Calculated properties

According to r²SCAN, Ca2Rh3In (space group R-3m) has a shear modulus of 43 GPa and a Young's modulus of 115 GPa.
At the r2SCAN+U level, O$_{5}$TiW (space group Cm) shows a shear modulus of 55 GPa and a Young's modulus of 146 GPa.
According to r2SCAN+rVV10, ZnSiAs2 (space group P-42c) has a shear modulus of 48 GPa and a Young's modulus of 120 GPa.
At the r²SCAN level, Ni3ZnN (space group P63/mmc) shows a shear modulus of 57 GPa and a Young's modulus of 156 GPa.